Calculations on gaseous W(NH2)3 (name: triamidotungsten) with PBE0-D3(BJ)//ωB97X-D3(BJ) (remark: not checked against measurements) yield a vertical ionization potential of 7.37 eV, a vertical electron affinity of 0.21 eV, an adiabatic electron affinity E$_{ea}$ of 0.25 eV and a vertical photodetachment energy of the anion of 0.24 eV.
With CCSD(T)//ωB97X-D3(BJ), we obtain for gaseous TaCl5 (name: tantalum pentachloride) (remark: not checked against measurements) a vertical ionization potential of 11.32 eV, an adiabatic ionization energy of 10.32 eV, a vertical electron affinity of 2.31 eV, an adiabatic electron affinity E$_{ea}$ of 2.59 eV and a vertical photodetachment energy of the anion of 2.81 eV.
With ωB97M-V//ωB97X-D3(BJ), we obtain for gaseous SnMe3(OMe) (name: methoxotrimethyltin) (remark: not checked against measurements) a vertical ionization potential of 9.15 eV and an adiabatic ionization energy of 8.56 eV.
Calculations on gaseous CHF3 (name: trifluoromethane) with ωB97M-V//ωB97X-D3(BJ) (remark: unsure, as CCSD(T) disagrees) yield a vertical ionization potential of 14.55 eV.